Calculated properties

According to HSE06, the molybdenum diarsenide (010) surface (space group C2/m, #12) (6.6 Å thin film) (remark: doubtful: it includes the strain energy of another functional's geometry) has a surface energy σ of 1.61 J m⁻². At the DD-r2SCANH level, an As substitutional on P in H4 I1 P1 (space group P4/nmm, #129) (1 of 8 replaced) shows a calculated largest energy gap near the Fermi level of 5.773 eV and a calculated HOMO-LUMO energy gap ΔEHL of 5.773 eV. According to r2SCAN+SOC, a Ta substitutional on Ti in Cr1 Ga3 Ti4 (space group I4/mmm, #139) (1 of 16 replaced) has a D(E) averaged from about 0.4 eV below to about 0.4 eV above EF of 0.641 states/eV per atom. At the HSE06 level, the tungsten diphosphide (110) surface (space group C2/m, #12) (8.7 Å thin film) shows a D(E) averaged from about 0.2 eV below to about 0.2 eV above EF of 0.321 states/eV per atom. According to HSE06, a (10-10) surface slab of In2 Rh2 Sn1 (≈8-Å-thick layer with the outermost In substituted by Al, indices in the ordered crystal's lattice basis) (remark: doubtful) has an electron work function of 4.52 eV. At the HSE12s level, a neutral Cu vacancy (site 2 of 2) in Pd2Cu3 (space group C2/m) (30-atom cell) shows a D(E) averaged from about 0.4 eV below to about 0.4 eV above EF of 0.194 states/eV per atom. According to r2SCAN, the (101) surface of Sc5Co4Pd (space group P4/mmm) (9.1 Å film) has a surface energy σ of 2.19 J m⁻². At the EV93 level, a Cd substitutional on Ga in ordered In₀.₅Ga₀.₅P₀.₂₅As₀.₇₅ (space group P-4m2, #115) (1 of 8 replaced) shows a calculated largest energy gap near the Fermi level of 0.570 eV and a calculated HOMO-LUMO energy gap ΔEHL of 0.000 eV. According to rVV10, a 2D form of Br1 Po1 Sc1 (space group Pmmn, #59) (1 monolayer) has an electron affinity χ of 4.59 eV. At the PET-OMat-S (machine-learned potential) level, a neutral H interstitial in BaCu2GeS4 (space group P3121) (24-atom cell, from the pure elements) shows a formation energy of 0.93 eV. According to PBEsol, F substituting for O (site 1 of 4) in KLa2TaO6 (space group C2/m) (1 in 24) has an energy of substitution of 0.38 eV. According to PBEsol, a Co substitutional on Li in ilmenite-type lithium metaniobate (space group R-3, #148) (Co doping level: 25%) has a total magnetization of the cell of 2 μB and a maximum atom-resolved spin moment of 1.929 μB.